When electrons in stibnite Sb2S3 [Pnma] is calculated with r2SCAN with spin–orbit coupling, the S at carrier concentration 1e+18 cm⁻³ and T = 900 K is -647 uV/K, the S at carrier concentration 1e+19 cm⁻³ and T = 900 K is -449 uV/K, the S at carrier concentration 1e+20 cm⁻³ and T = 900 K is -253 uV/K and the S at carrier concentration 1e+21 cm⁻³ and T = 900 K is -78 uV/K. We ran HSE06 with spin–orbit coupling on conduction electrons in hexagonal Ba3Rh(CN)3 [P63/m] and found that its S at carrier concentration 1e+18 cm⁻³ and T = 900 K is -463 uV/K, its S at carrier concentration 1e+19 cm⁻³ and T = 900 K is -405 uV/K, its S at carrier concentration 1e+20 cm⁻³ and T = 900 K is -217 uV/K and its S at carrier concentration 1e+21 cm⁻³ and T = 900 K is -75 uV/K. When valence-band holes in monoclinic InSbS [Cm] is calculated with r2SCAN with spin–orbit coupling (remark: The undoped crystal's own electrons and holes change the coefficient by 10 μV/K or more up to 10¹⁸ per cm³ at 900 K, and the second set's often at heavier doping and lower temperature too. Those values hang on the gap, and on giving electrons and holes the same relaxation time. r2SCAN usually makes a gap too narrow. HSE06 gives these bands a gap of 1.22 eV), the S at carrier concentration 1e+18 cm⁻³ and T = 900 K is 537 uV/K, the S at carrier concentration 1e+19 cm⁻³ and T = 900 K is 434 uV/K, the S at carrier concentration 1e+20 cm⁻³ and T = 900 K is 240 uV/K and the S at carrier concentration 1e+21 cm⁻³ and T = 900 K is 93 uV/K. We ran HSE06 with spin–orbit coupling on conduction electrons in alpha-BaZrF6 (remark: The electrons are so heavy that they may hop rather than move in bands, which the calculation assumes) and found that its S at carrier concentration 1e+18 cm⁻³ and T = 900 K is -820 uV/K, its S at carrier concentration 1e+19 cm⁻³ and T = 900 K is -622 uV/K, its S at carrier concentration 1e+20 cm⁻³ and T = 900 K is -424 uV/K and its S at carrier concentration 1e+21 cm⁻³ and T = 900 K is -226 uV/K.